Computed values

tetragonal Cl₆Rb₂RuTl [I4/m] by r2SCAN+rVV10 shifted to the HSE06 gap → theoretical onset–gap separation (E_onset − E_gap) 1.07 eV, energy at which direct absorption first reaches 10 per micrometre 3.13 eV, direct absorption coefficient at 589 nm 0.00 per μm, ideal solar cell efficiency for a 0.5 μm thick absorber with direct absorption only 6.6 %
CsTl2NbBr8 [P2/m] by r2SCAN+rVV10 shifted to the HSE06 gap → theoretical onset–gap separation (E_onset − E_gap) 0.03 eV, energy at which direct absorption first reaches 10 per micrometre 1.44 eV, direct absorption coefficient at 589 nm 14 per μm, ideal solar cell efficiency for a 0.5 μm thick absorber with direct absorption only 32.3 %
orthorhombic BaGaNaSe₃ [Pnma] by r2SCAN+rVV10 shifted to the HSE06 gap → theoretical onset–gap separation (E_onset − E_gap) 0.30 eV, energy at which direct absorption first reaches 10 per micrometre 3.80 eV, direct absorption coefficient at 589 nm 0.00 per μm, ideal solar cell efficiency for a 0.5 μm thick absorber with direct absorption only 4.3 %
monoclinic CuO₈ScW₂ [C2/c] by r2SCAN shifted to the HSE06 gap → theoretical onset–gap separation (E_onset − E_gap) 0.18 eV, energy at which direct absorption first reaches 10 per micrometre 2.20 eV, direct absorption coefficient at 589 nm 2.1 per μm, ideal solar cell efficiency for a 0.5 μm thick absorber with direct absorption only 19.1 %